CuF2, ultrathin sheet by HSEsol -> EA 5.25 eV